First-principles data

crystal	space group	case	theory	remark	result
Co-åkermanite (Ca2CoSi2O7)	-	-	r²SCAN+U and HSE06	-	highest thickness-shear piezoelectric coupling K² 1.0 %; maximum effective transverse piezoelectric coefficient e31,f 0.23 C/m²; maximum energy harvesting figure of merit 0.5 GPa
manganese iron vanadium oxide (MnFeV4O12)	#5	-	r²SCAN+U and HSE06	-	elastic constant C44 22.0 GPa; elastic constant C55 29.4 GPa; elastic constant C66 18.3 GPa; elastic constant C15 -2.9 GPa; elastic constant C25 -6.2 GPa; elastic constant C35 -1.3 GPa
Ca3IrO6	P21/c	at 600 K	r²SCAN	-	median MFP of heat-carrying phonons 12 nm; median vg of heat-carrying phonons 3.1 km s⁻¹; thermal-conductivity-weighted median phonon lifetime 2.8 ps
CdGaPS	#160	electron carriers	r²SCAN + spin-orbit coupling	-	absolute Seebeck coefficient S(T = 600 K) at doping level N = 1e+18 cm⁻³ -326 μV/K; absolute Seebeck coefficient S(T = 600 K) at doping level N = 1e+19 cm⁻³ -149 μV/K; absolute Seebeck coefficient S(T = 600 K) at doping level N = 1e+20 cm⁻³ -66 μV/K
Hf2ZrSe6	C2/m	holes	r²SCAN + spin-orbit coupling	The undoped crystal's own electrons and holes change the coefficient by 10 μV/K or more up to 10¹⁸ per cm³ at 600 K and up to 10¹⁹ at 900 K, and the second set's often at heavier doping and lower temperature too. Those values hang on the gap, and on giving electrons and holes the same relaxation time. r2SCAN usually makes a gap too narrow. HSE06 gives these bands a gap of 0.77 eV	(S²σ/τ)_max at T = 300 K subject to abs(S) ≥ 100 μV/K 6.0 ×10¹⁰ W/(m K² s)
Ge7Si25	#1	-	HSE06 + spin-orbit coupling	-	carrier concentration n = p in the undoped material at 600 K 3e+15 per cm³; carrier concentration n = p in the undoped material at 900 K 1.7e+17 per cm³
strontium magnesium vanadium oxide (SrMg2V2O8)	#110	T = 300 K	r²SCAN	-	lattice thermal conductivity κL 1.8 W/m·K; phonon thermal conductivity of the isotopically pure crystal 1.8 W/m·K; polycrystalline lattice thermal conductivity (100 nm grain size) 1.6 W/m·K; lattice heat diffusivity 0.71 mm²/s; constant-volume volumetric heat capacity ρc_v 2.50 MJ/(m³ K); anharmonic phonon linewidth as a percentage of phonon frequency (weighted by heat capacity) 2.7
NaEr(PO4)F	#12	electron carriers	r²SCAN + spin-orbit coupling	-	absolute Seebeck coefficient S(T = 300 K) at doping level N = 1e+18 cm⁻³ -404 μV/K; absolute Seebeck coefficient S(T = 300 K) at doping level N = 1e+19 cm⁻³ -213 μV/K; absolute Seebeck coefficient S(T = 300 K) at doping level N = 1e+20 cm⁻³ -68 μV/K